Computed values

Compound & Symmetry & System & Theory & Remark & Result & experiment \\
\hline
BaRu2Sb2 & I4/mmm & - & GGA-PBEsol & - & ΔHf -0.42 eV per atom & - \\
Pt3Al & P-6m2 & with the lattice vectors of Au3Al & GGA-PBEsol & - & electrical resistivity at 300 K 19.7 micro-ohm cm & - \\
Cd3Hg3Se2Te2S2 & Cm & - & r²SCAN & - & cell volume per atom 29.9 Å^3/atom & - \\
Cs2H2FCl3 & Fmm2 & uniaxial strain ε = +1.2% along [100] & AM05 & - & cell volume per atom 29.4 Å^3/atom & - \\
CaPbCdO2Cl2 & Cm & - & HSE & doubtful: it includes the strain energy of another functional's geometry & ΔHf -1.74 eV per atom & - \\
Mo2GaC & R3m & - & HISS & - & cell volume per atom 12.8 Å^3/atom & - \\
VMnGa & I4mm & - & HSE & without LO-TO splitting & highest Γ-point phonon frequency 399 cm^-1 & - \\
MgZr2Zn & P4/mmm & - & GGA-PBEsol & - & ΔHf -0.07 eV per atom & - \\
Ca2Au2AsP & P3m1 & +1.8% [0001]/[11-20] shear strain & HSE & doubtful & total energy per atom referenced to zero strain 0.503 meV/atom; shear stress component 0.421 GPa & - \\
BaPdAg2 & R-3m & - & HSE & - & theoretical band gap 0.00 eV & - \\
HfPtZn & Cmcm & - & rMS-RPBEl & - & electronic density of states near the Fermi level (within about 0.2 eV) 0.410 states/eV per atom & - \\
Co4Al3Si & Im-3m & - & LDA (VWN) & doubtful: it includes the strain energy of another functional's geometry & alloy formation enthalpy from the Pm-3m parent compounds CoSi and CoAl -30.64 meV/atom & - \\
wurtzite ZnO & P63mc & +1.5% [0001]/[11-20] shear strain & r²SCAN & - & theoretical minimum direct band gap 1.219 eV & unstrained ZnO (hexagonal, P63mc): band gap 3.35 eV \\
Sc2Se & P4/nmm & with the lattice vectors of Sc2S & r²SCAN & - & electronic density of states near the Fermi level (within about 0.2 eV) 0.698 states/eV per atom & - \\
K2Au2Se3S & Amm2 & with the lattice vectors of Rb2Au2Se3S & r²SCAN & - & mean nearest-neighbour distance 2.709 Å; average nearest-neighbor distance at the 14-coordinate K site 3.702 Å & - \\
KTlInTaSe4 & I222 & - & GGA-PBEsol & doubtful & harmonic mean of the directional hole effective masses 0.844 m0 & - \\
Ti6Zn4AlCd & C2/m & - & DFT-LDA & doubtful & net magnetic moment μ 0.00 μ_B/atom & - \\
Ag3BiTe4 & I4/mmm & - & HSE & - & ΔHf -0.05 eV per atom & - \\
BeCd4STe4 & Imm2 & - & MACE-MPA-0 (machine-learned potential) & doubtful: the cell and its end members may not have kept one structure & alloy formation enthalpy from the Imm2 parent compounds Be5STe4 and Cd5STe4 69.03 meV/atom & - \\
WZnAl2 & I-4m2 & - & SevenNet-0 (machine-learned potential) & - & lowest optical-branch frequency at the BZ center (negative for an imaginary mode) 95.49 cm^-1 & - \\
Rh3PtB4 & C222 & - & r²SCAN & doubtful: the cell and its end members may not have kept one structure & alloy formation enthalpy from the I4/mmm parent compounds PtB and RhB 27.51 meV/atom & - \\
Pb6CdSTe6 & R3m & +0.75% (0001) biaxial strain & r²SCAN & - & cell volume per atom 32.8 Å^3/atom & - \\
Ba2PbF6 & Immm & +0.8% (010) biaxial strain & HSE & - & theoretical band gap 6.30 eV & - \\
KGaS2 & I4/mcm & - & HISS & - & theoretical band gap 4.60 eV & - \\